Calculated properties

| compound | symmetry | system | theory | remark | result |
|---|---|---|---|---|---|
| tetragonal hafnia (HfO2) | #137 | vanadium replacing hafnium | DD-RSH-CAM | this charge state isn't settled | nearest-neighbour V–O distance, charge state +1 1.72 Å; displacement of V from the lattice site in charge state +1 0.00 Å; nearest-neighbour V–O distance, charge state 0 1.81 Å; displacement of V from the lattice site in charge state 0 0.04 Å; nearest-neighbour V–O distance, charge state -1 1.98 Å; displacement of V from the lattice site in charge state -1 0.02 Å |
| hexagonal hafnium diboride (HfB2) | #191 | Be in solid solution, rich limits set by the pure elements or spontaneous vacancies, ignoring other compounds | r2SCAN meta-GGA | this method missed its lab check; may not be converged with the cell's size; this route is in doubt | equilibrium activation energy Q for diffusion via Hf vacancies in the Hf-rich limit, measured from its lowest-energy site 14.57 eV; equilibrium Ea for Hf-vacancy-assisted diffusion from the ground-state site, B-rich 6.54 eV |
| bare ZrN(100) | - | ordered monolayer of the thiol C10H5F17S (R-SH → RS* + ½ H2, R = 1H,1H,2H,2H-perfluorodecyl), 2.73 molecules per nm², 2 per cell | rev-vdW-DF2 | this kind of calculation missed its lab check; such tilts were far too large | mean tilt angle θ of the tails relative to the surface normal 45 deg |
| amorphous In-Ga mixed oxide with a molar In-to-Ga ratio of 3:1 | - | In atom (bonded to 5 O at 2.02 to 2.32 Å), defect-free, quenched sample 6 | HSE06 on r²SCAN geometries | such values missed their lab check, which had only other elements; a learned potential made the glass | ¹¹⁵In NQCC (C_Q) 288 MHz |
| gaseous Ge(NMe2)3 | - | name: tris(dimethylamido)germanium | G0W0@ωB97X-D3(BJ)//ωB97X-D3(BJ) | not checked against measurements | electron binding energy of occupied level 13, numbered downward from the highest with degenerate levels taken together 19.8 eV; electron binding energy of occupied level 14, numbered downward from the highest with degenerate levels taken together 20.6 eV; electron binding energy of occupied level 15, numbered downward from the highest with degenerate levels taken together 22.7 eV; electron binding energy of occupied level 16, numbered downward from the highest with degenerate levels taken together 27.2 eV; electron binding energy of occupied level 17, numbered downward from the highest with degenerate levels taken together 27.7 eV |
| β-gallium(III) oxide | #12 | indium replacing gallium adjacent to titanium replacing gallium, charge +1, on the Ga site with 6 O at 1.94 to 2.07 Å | r2SCAN meta-GGA | - | Ga Bader charge (mean of 2 atoms, 4.3 Å from defect centre) 1.92 e; Ga Bader charge (mean of 2 atoms, 4.6 Å from defect centre) 2.00 e |
| amorphous HfO2 sandwiched between Ti3AlC(001) electrodes | - | Al atom (bonded to 1 F at 1.95 Å and 8 Ti at 2.72 to 3.19 Å; bonded to the added F; in the electrode's outer plane) at F on O's site (1.8 Å into the amorphous HfO2 from the electrode's outer plane) in a stack | PBEsol ΔSCF on r²SCAN geometries | atoms' shifts narrowly missed their lab check; one small model of the interface; the stack's own moments are left out | Al 2p core-electron binding energy (CEBE) from the Fermi level, with one-line calibration to experiment 73.23 eV |
| amorphous Ga-Zn mixed oxide with a molar Ga-to-Zn ratio of 1:2 | - | Zn atom (bonded to 4 O at 1.89 to 2.00 Å), defect-free, quenched sample 7 | r2SCAN meta-GGA | such values missed their lab check; a learned potential made the glass | nuclear quadrupole coupling constant C_Q of ⁶⁷Zn -9.4 MHz; EFG asymmetry parameter η 0.34 |
| amorphous InGaZnO4 cooled from the melt at 3 K/ps | - | Zn atom (bonded to 4 O; 3.44 Å from the defect) at an O vacancy with one H 2.2 Å away (charge -1; as H on metal; the missing O was bonded to 2 Ga and 1 Zn; the metals nearest to the vacant site are Ga at 1.6 Å, Ga at 1.6 Å, Zn at 2.1 Å, Ga at 3.2 Å and Zn at 3.4 Å) | r2SCAN meta-GGA | such values missed their lab check; a learned potential made the glass; metals trap two of the electrons, and in HSE06 such forms are almost never as stable as charge +1 | nuclear quadrupole coupling constant C_Q of ⁶⁷Zn -18.3 MHz; EFG asymmetry parameter η 0.70 |
| wurtzite GaN | P63mc | Ca on Ga's site next to interstitial F, charge -1, spin 1/2, about C1 symmetry, nucleus: Ga with 4 N at 1.93 to 1.97 Å, 1.97 Å from the atom with the most spin | PBEsol on HSE06 geometries | - | CQ(⁶⁹Ga) 16.6 MHz; integrated spin magnetization in the atom's Voronoi volume -0.004 electrons |
| cubic carbon (C) | #227 | substitutional sodium, charge +1, 2 unpaired electrons | HSE06 (partly with r²SCAN force constants) + T-matrix | not checked against measurements; leaves out scattering by the defect's spin or reorientation; rough, as its spin state depends on the k-points | lowest resonance frequency in phonon scattering from the phase shifts, including broad resonances 6.2 THz |
| OH-covered bixbyite Y2O3(111), bridging OH site density 3.1 per nm² | - | reaction O-H* + O-Y(C5H5)2* → (O)2Y(C5H5)* + CpH (later ligand exchange; following O-H* + YCp3 → O-Y(C5H5)2* + CpH; the grafted Y is bonded to one O and one OH of the surface), 1.94 nm² cell | transition-state theory on RPBE//r²SCAN+rVV10 | r2SCAN+rVV10 missed its lab check on barriers | decadic logarithm of the kinetic constant for passing over the barrier, k in s⁻¹, at 100 °C -7.4; decadic logarithm of the kinetic constant for passing over the barrier, k in s⁻¹, at 200 °C -3.1; decadic logarithm of the kinetic constant for passing over the barrier, k in s⁻¹, at 300 °C -0.3; decadic logarithm of the kinetic constant for passing over the barrier, k in s⁻¹, at 400 °C 1.6 |
| bare Ge(100) slab with p(2×2) dimer buckling | - | surface Ge atom (bonded to 3 Ge, and to F of the adsorbate; 0.6 Å below the adsorbate-free surface's top heavy atom) beside reacted SF4 (split into F2S (on Ge) and 2 × F (on Ge)), coverage 0.78 per nm² | HSE06 ΔSCF on r²SCAN+rVV10 geometries | its lab check passed, but had no case like this; a 3p hole stands in for the 3d one; other products may be lower | EB(Ge 3d5/2) (adsorbate-free surface E_vac = 0, calibrated to one experimental line) 34.65 eV; Ge 3d5/2 core-level shift with respect to the substrate line 0.83 eV |
| tetragonal PTO | #99 | nitrogen at an interstitial site, in the growth that favours it most, with chemical potentials relative to the elements of -1.03 eV for N | r²SCAN with HSE06 band edges | a lower state may be missing; the defect may not keep this charge in a larger cell; not checked against measurements | defect formation energy at the valence band maximum (q = +4) 2.73 eV |
| clean Cu(100) single-crystal surface | - | ordered monolayer of the amine C10H6F17N (R-NH2 → RNH2*, R = 1H,1H,2H,2H-perfluorodecyl), 2.63 molecules per nm², 1 per cell | optB88-vdW on rev-vdW-DF2 geometries | this kind of calculation missed its lab check; such changes were mostly too negative; noisy by about 0.05 eV | work function difference (coated minus uncoated) -0.99 eV |
| elementary step Al(CH3)3Cl* + * → Al(CH3)3* + Cl* on Ni(111) | - | - | r²SCAN+rVV10//rev-vdW-DF2 | the same calculation in rev-vdW-DF2 missed its lab check; a bond is so stretched that an adsorbate may be little more than its pieces; further bonds break past the saddle | Ea from the adsorbed reactant 0.09 eV |
| reaction Ti(N(CH3)2)Cl2* → Ti(N(CH3)2)Cl* + Cl* on Si-terminated C49-TiSi2(021) (axes a < c < b) | - | - | optB88-vdW//rev-vdW-DF2 | this method puts whole depositions too far uphill | energy of reaction with all species adsorbed separately -0.46 eV |
| CH3CH(CH3)OH on CH2CHCH2/Ru(0001) at a precoverage of 2.9 CH2CHCH2/nm² | - | 1.02 nm² cell | rev-vdW-DF2 | this method missed its lab check on clean surfaces | energy of adsorption (negative = exothermic) -0.68 eV |
| As-substituted ZnSe (F-43m, Se-site dopant fraction 6.25%, dopant concentration 1.4×10²¹ cm⁻³) | - | periodic array of neutral dopants, at the undoped r2SCAN lattice, no spin-orbit coupling | TASK on r²SCAN geometries | not checked against measurements | EV − EF (undoped host with the same number of holes in jellium) 0.226 eV |
| bare bixbyite In2O3(111) | - | surface O atom (bonded to In, and to Cl of the adsorbate; 0.8 Å above the adsorbate-free surface's top heavy atom) beside reacted ClF3 (split into ClF2 (on In and O) and F (on In)), coverage 0.56 per nm² | r²SCAN ΔSCF on r²SCAN+rVV10 geometries | its lab check passed, but had no case like this; other products may be lower | initial-state O 1s chemical shift referenced to the substrate signal 2.13 eV |
| hexagonal tungsten carbide (WC) | #187 | Cr in solid solution, rich limits set by the pure elements or spontaneous vacancies, ignoring other compounds | r2SCAN meta-GGA | not checked against measurements | activation energy for interstitial diffusion at equilibrium under W-rich conditions, referenced to the most stable site 9.77 eV; activation energy for interstitial diffusion at equilibrium under C-rich conditions, referenced to the most stable site 10.23 eV |
| uncovered (110) face of molybdenum | - | band of the rock of CH3 bonded to N (mixed with the wag of CH2 bonded to two Mo and N; 2 modes per cell) at the reacting site after the step NMe2* → MeN=CH2* + H* (earlier: NMe2 is adsorbed alone), 1.1 nm² cell | r²SCAN+rVV10 | the product may have lower forms | band composition (share of the assigned motion) 61 % |
| the fourth transition state in the aqueous cleavage of the B-N bond of B(NH2)2-NHB(NH2)2 (a cluster model of boron nitride) by H3PO4 | - | 3 further explicit waters, etchant at 1 mol/L, associative path; at this point: B-N breaks | B3LYP-D4/C-PCM | - | distance between the central B and the leaving N 2.269 Å; imaginary frequency (absolute value) 219 cm^-1 |
| hydroxylated h-La2O3(0001) with 10.0 OH nm⁻² | - | N atom (in C6H6N; bonded to H and C, and to 2 La of the surface) of the adsorbed product of the step OH* + aniline → NHPh* + H2O, coverage 0.83 per nm² | r²SCAN ΔSCF on r²SCAN+rVV10 geometries | not checked against measurements; one of several forms of this termination; the surface is metastable, as it has a lower form; the product may have lower forms; a little less sure, as it converged slowly | N 1s core-electron binding energy shift ΔCEBE relative to N with 2 H and C as bonded neighbours in aniline vapour -4.50 eV; final-state (screening) part of the N 1s shift (relative to N bonded to 2 H and C in gaseous aniline) -2.19 eV |